* Nb5Ir4Rh (space group P4/mmm), (101) surface, 8.4 Å film: DFT-PBEsol work function 4.3 eV
* SrRh2Sn2 (space group I4/mmm), (101) surface, 4.1 Å film: DFT-PBEsol work function 4.4 eV
* Cr2TeO6, (001) slab, ca. 9 Å thick, outermost oxygen exchanged for selenium: HSE12s (remark: doubtful: this k-mesh is coarse for a metal) work function 4.8 eV
* CuRu2Sc3(110) surface (space group No. 123), d_slab = 4.5 Å: DFT-PBEsol work function 3.9 eV